Cr5Ir in P4/mmm by PET-OMat-S (machine-learned potential) → bulk elastic modulus 213 GPa
In4BN4Sb in R3m by TASK → calculated bandgap 0.00 eV
ordered Cs0.25Rb0.25K0.5SrBi in I4mm, (001) biaxial strain, ε = +0.8% by r2SCAN meta-GGA → a-axis lattice constant 8.181 angstrom, lattice parameter c 17.30 angstrom, density ρ 4.252 g cm⁻³, average distance from each atom to its closest neighbor 3.473 angstrom, min. K–1NN distance 3.628 angstrom, distance from K to its farthest first-shell neighbor 3.628 angstrom
CoNiAl in P3m1 by PBEsol+SOC → total magnetic moment per atom 0.58 μ_B/atom
CoNiAgCu in Pmm2 by PBEsol+SOC → DOS within ~0.2 eV of EF 1.123 states/eV per atom, maximum atom-resolved spin moment 1.722 μ_B, maximum absolute m_orb over all atomic sites 0.127 μ_B
PtNb2S4Se2 in C2/m, (010) biaxial strain, ε = +2.4% by r²SCAN+D3(BJ) → V/N 21.0 Å^3/atom
CsPO2 in P3121 by HSE06 hybrid DFT → V/N 24.5 Å^3/atom
SrPbGe2O6 in Fm-3m, uniaxial strain ∥ [111]: +1.5%, transverse dimensions constant by SCAN0 → calculated bandgap 2.21 eV